Calculations on interstitial H in amorphous InGaZnO4 of low density (5.53 g/cm³) (mean over samples, Fermi level at the conduction band minimum, against ½H2) with HSE06 (relaxed in HSE06) (remark: a learned potential made the glass; not checked against measurements) yield a lowest defect formation energy over all sites, charge state +1 of -0.97 eV and a lowest formation energy over sites at charge -1, considering only hydride configurations at -1 of 0.42 eV.

With DFT (r2SCAN), we obtain for H_i in a-In-Zn-O (In:Zn = 5:1) (174-atom model no. 3, EF = E_CBM, chemical potential from ½H2) (remark: a learned potential made the glass; not checked against measurements) a lowest defect formation energy over all sites, charge state +1 of -1.81 eV and a lowest formation energy over sites at charge -1, considering only hydride configurations at -1 of 0.89 eV.

Calculations on amorphous indium gallium zinc oxide (In:Ga:Zn = 5:1:6 in atomic ratio) with interstitial hydrogen (162-atom model no. 1, EF = E_CBM, chemical potential from ½H2) with DFT (r2SCAN) (remark: a learned potential made the glass; not checked against measurements; the trap may ionise in a larger cell; includes a lasting rearrangement of the glass) yield a most-stable-site formation energy (charge -1, OH plus two adjacent trapped electrons) of 0.58 eV.

With HISS, we obtain for an O vacancy in amorphous In-Ga-Zn oxide (In:Ga:Zn = 1:3:2) (168-atom sample no. 6, Fermi level at the conduction band minimum, against ½O2) (remark: a learned potential made the glass; not checked against measurements) a lowest defect formation energy over all sites, charge state +2 of 3.67 eV and a lowest defect formation energy over all sites, charge state 0 of 2.88 eV.

Calculations on H_i in a-Ga-Zn-O (Ga:Zn = 5:1) (averaged across samples, EF at the CBM, relative to half the H2 energy) with HSE06 (relaxed in HSE06) (remark: a learned potential made the glass; not checked against measurements) yield a lowest defect formation energy over all sites, charge state +1 of -0.31 eV and a lowest formation energy over sites at charge -1, considering only hydride configurations at -1 of 0.21 eV.

Calculations on interstitial H in amorphous Ga-Zn oxide (Ga:Zn = 1:5) (150-atom sample no. 6, Fermi level at the conduction band minimum, against ½H2) with HISS (remark: a learned potential made the glass; not checked against measurements; includes a lasting rearrangement of the glass) yield a most-stable-site formation energy (charge -1, OH plus two adjacent trapped electrons) of 0.37 eV.

With HISS, we obtain for oxygen vacancy (V_O) in amorphous indium gallium oxide with In:Ga = 1:5 (averaged across samples, EF at the CBM, relative to half the O2 energy) (remark: a learned potential made the glass; not checked against measurements) a lowest defect formation energy over all sites, charge state +2 of 3.75 eV and a lowest defect formation energy over all sites, charge state 0 of 3.08 eV.

Calculations on amorphous indium gallium zinc oxide (In:Ga:Zn = 2:1:1 in atomic ratio) with interstitial hydrogen (171-atom model no. 5, EF = E_CBM, chemical potential from ½H2) with HSE06 (relaxed in HSE06) (remark: a learned potential made the glass; not checked against measurements; includes a lasting rearrangement of the glass) yield a most-stable-site formation energy (charge -1, OH plus two adjacent trapped electrons) of 0.02 eV.